aqueous cleavage of the Ge-O bond of Ge(GeH3)2(OH)-OGeH3 (a cluster model of germanium's native oxide) by H2O2 (keeping its O-O bond), 3 extra explicit H2O, [etchant] = 1 M, associative pathway
functional: r2SCAN-D4/SMD//B3LYP-D4
remark: this method missed its lab check
ΔG‡(25 °C, largest rise from reactants or any earlier minimum): 68.7 kJ mol⁻¹
log10 of the Eyring rate constant per bond (s⁻¹) at 25 °C and 1 M etchant: 0.8

the aqueous oxidation of the Si-Ge bond of Si(GeH3)3-GeH3 (a cluster model of SiGe) by H2O2 with NH3, 3 further explicit waters, etchant at 1 mol/L, its parts already together, multistep oxidation
functional: r2SCAN-D4/SMD//B3LYP-D4
remark: this method missed its lab check; ωB97M-V's barriers for Ge and SiGe are far above those from measured etch rates
ΔG‡(25 °C, largest rise from reactants or any earlier minimum): 62.0 kJ mol⁻¹
log₁₀(k_TST/s⁻¹) per bond (25 °C, [preassociated etchant] = 1 M): 1.9